DFT results

formula, space group, system, theory, remark, result
Ba2ZrPbO6, I4/m, "N_O (4-fold site), 16.7% N", rev-vdW-DF2, -, net spin moment of the cell 1 μB; largest spin moment on one atom 0.547 μB
half-Heusler TiCoSb, F-43m, "neutral V_Ti, 24-atom cell", DFT (r2SCAN), -, net spin moment of the cell 2 μB; largest spin moment on one atom 0.863 μB
B6O, R-3m, "N substituting for O, 25% N", DFT (LDA), "doubtful: the moment doesn't fit the electron count, so bands are partly filled on this k-mesh", net spin moment of the cell 0.888 μB; largest spin moment on one atom 0.363 μB
rutile-type NiF2, -, "Se_F, under -0.8% of biaxial strain in the (001) plane, 1 in 16", DFT-PBEsol, -, net spin moment of the cell 0.999 μB; largest spin moment on one atom 1.564 μB
TiSiC2, P3m1, "As substituting for C (next to 1 Si and 3 Ti), under -1.5% of biaxial strain in the (0001) plane (on the ordered crystal's own axes), 1 in 16", revTPSS, "doubtful: the moment doesn't fit the electron count, so bands are partly filled on this k-mesh", net spin moment of the cell 0.757 μB; largest spin moment on one atom 0.094 μB
CrAlO2Cl2, Pmm2, "N_O (site 2 of 2), 25% N", r²SCAN+rVV10, -, net spin moment of the cell 5 μB; largest spin moment on one atom 2.644 μB
V2O5, Pnma, "neutral v_V (5-fold site), 28-atom cell", DFT (r2SCAN), -, net spin moment of the cell 1 μB; largest spin moment on one atom 0.780 μB
wolframite-type ScTaO4, -, "neutral V_Sc, 24-atom cell", DFT (LDA), -, net spin moment of the cell 3 μB; largest spin moment on one atom 0.807 μB
ordered W0.75Mo0.25S1.25Se0.75, P3m1, "neutral Se_W (site 2 of 3), 36-atom cell", PBE+D3(BJ), -, net spin moment of the cell 0.088 μB; largest spin moment on one atom 0.026 μB
MoTe2, -, "As_Te in a sheet, 7.14% As", hybrid DFT (HSE06), doubtful, net spin moment of the cell 1 μB
HgMg4ZnS4Se2, Cm, "Bi_S (site 1 of 4), 1 in 8", DFT (LDA), "doubtful: the moment doesn't fit the electron count, so bands are partly filled on this k-mesh", net spin moment of the cell 0.900 μB; largest spin moment on one atom 0.479 μB
ordered MgSn0.5Ge0.5O3, R3, "Bi_Ge, 1 in 4", DFT-PBEsol, -, net spin moment of the cell 0.938 μB; largest spin moment on one atom 0.167 μB
willemite-II Si3N4, -, "neutral V_Si, 28-atom cell", DFT-PBEsol, -, net spin moment of the cell 4 μB; largest spin moment on one atom 0.436 μB
In2GaAl3N6, Cm, "C_N (next to 3 Al and 1 In), 1 in 18", DFT-PBEsol, -, net spin moment of the cell 1 μB; largest spin moment on one atom 0.297 μB
HfSnSSe3, P3m1, "neutral V_Se (site 3 of 3), 24-atom cell", PBE+D3(BJ), "doubtful: the moment doesn't fit the electron count, so bands are partly filled on this k-mesh", net spin moment of the cell 1.452 μB; largest spin moment on one atom 0.208 μB
CdCr2S4, I4_1/amd, "Bi_Cd, 1 in 4", DFT (LDA), "doubtful: the moment doesn't fit the electron count, so bands are partly filled on this k-mesh", net spin moment of the cell 23.1 μB; largest spin moment on one atom 2.584 μB
ordered Hg0.5Zn0.5S0.5Se0.5, P3m1, "Cu_Zn, 1 in 9", DFT (r2SCAN), doubtful, net spin moment of the cell 0.500 μB; largest spin moment on one atom 0.153 μB
MnCr2O4, F-43m, "neutral V_O (site 1 of 2), 28-atom cell", DFT (r2SCAN), -, net spin moment of the cell 24 μB; largest spin moment on one atom 4.006 μB
K2MnS2, Ibam, "As_S, 12.5% As", DFT-PBE, not the ground state, net spin moment of the cell 19 μB; largest spin moment on one atom 4.040 μB
FeIrAl2, Fm-3m, "Zn_Al, 12.5% Zn", DFT-PBEsol, -, net spin moment of the cell 2.584 μB; largest spin moment on one atom 0.655 μB
Cs2PtC2, P-3m1, "neutral V_C, 30-atom cell", DFT (r2SCAN), -, net spin moment of the cell 2 μB
cristobalite-type BPO4, I-4, "Ge substituting for B, 1 in 5", optB88-vdW, -, net spin moment of the cell 1 μB; largest spin moment on one atom 0.346 μB
W3MoSe8, Pmm2, "neutral W vacancy (site 1 of 3), 24-atom cell", hybrid DFT (HSE06), "doubtful: the moment doesn't fit the electron count, so bands are partly filled on this k-mesh", net spin moment of the cell 1.5 μB; largest spin moment on one atom 0.157 μB
15R-SiC, -, "neutral V_Si (site 2 of 5), 70-atom cell", WC, -, net spin moment of the cell 2 μB; largest spin moment on one atom 0.590 μB
ordered Hf0.5Ti0.5O2, I-4m2, "Nb_Ti, 1 in 5", DFT-PBEsol, doubtful, net spin moment of the cell 0.110 μB; largest spin moment on one atom 0.018 μB
HfSn2SiO8, Cmmm, "P_O (next to 1 Si), 1 in 16", DFT-PBE, -, net spin moment of the cell 1 μB; largest spin moment on one atom 0.879 μB
MgFe2O4, Imma, "Zn_Mg, 1 in 4", DFT-PBEsol, -, net spin moment of the cell 0.003 μB; largest spin moment on one atom 3.678 μB
Mg3H4O5, P-3m1, "Bi substituting for Mg (site 1 of 2), 1 in 12", DFT-PBEsol, -, net spin moment of the cell 0.938 μB; largest spin moment on one atom 0.711 μB
SnGe15, P3m1, "neutral Ge vacancy (site 6 of 15), 48-atom cell", DFT-PBEsol, doubtful, net spin moment of the cell 0.414 μB; largest spin moment on one atom 0.040 μB
ordered Sc0.25In0.5Al0.25N, P-42m, "Cd_In, 12.5% Cd", DFT-PBE, -, net spin moment of the cell 1 μB; largest spin moment on one atom 0.119 μB
CuIn2O4, I41/amd, "neutral In vacancy, 28-atom cell", hybrid DFT (HSE06), -, net spin moment of the cell 7 μB; largest spin moment on one atom 0.931 μB
NaS, Cmcm, "Ca_Na (site 2 of 2), under +1.5% of biaxial strain in the (11-20) plane, 25% Ca", DFT-PBE, -, net spin moment of the cell 0.986 μB; largest spin moment on one atom 0.337 μB